DFT results

rev-vdW-DF2 gives the band of the O-H stretch of OH bonded to Si (2 modes per cell) at the reacting site before the step O-H* + HfCl4 → O-HfCl3* + HCl on amorphous SiO₂ surface model (OH coverage = 4.1 nm⁻²) (1.5 nm² cell) (remark: not checked against measurements; one small patch, and a learned potential made the glass) an infrared intensity I⊥ (per cell, field perpendicular to the surface plane) of 100 km/mol.
DFT-PBEsol predicts that the band of the antisymmetric N-H stretch of weakly hydrogen-bonded NH2 bonded to Si (7 modes per cell) at the reacting site before the step N-H* + MoCl5 → N-MoCl4* + HCl on β-Si₃N₄(0001) (NH₂: 6.0 nm⁻², NH: 6.0 nm⁻²) (1.5 nm² cell) (remark: not checked against measurements) has an infrared intensity I⊥ (per cell, field perpendicular to the surface plane) of 53 km/mol.
r2SCAN+rVV10 predicts that the band of the bend of SiH bonded to Ge and two Si (2 modes per cell) at the reacting site before the step SiH2Cl2(g) → SiH2Cl* + Cl* (at two bonded surface atoms (bare Ge and bare Ge)) on H/Si(110) (H-capped everywhere but the reacting site) (1.3 nm² cell) (remark: not checked against measurements; this method's intensities are noisy on Si and Ge, and weak ones by twofold or more) has an infrared intensity I⊥ (per cell, field perpendicular to the surface plane) of 1.8 km/mol.
rev-vdW-DF2 predicts that the band of the Ge-H stretch of GeH bonded to three Ge (4 modes per cell) at the reacting site before the step Ge-H* + Hf(NMe2)4 → Ge-Hf(NMe2)3* + HNMe2 on Ge(100)-(2×1), with one H on each dimer atom (1.3 nm² cell) (remark: not checked against measurements) has an infrared intensity I⊥ (per cell, field perpendicular to the surface plane) of 100 km/mol.